First-principles data

* the transition state of the gas-phase ligand exchange Ti(C2H5)Cl3 + Zn(C2H5)2 → Ti(C2H5)2Cl2 + Zn(C2H5)Cl, singlet path: ωB97X-D3(BJ) length of the developing zinc–chlorine bond 2.48 Å, Mayer bond index for the forming Zn-Cl bond 0.35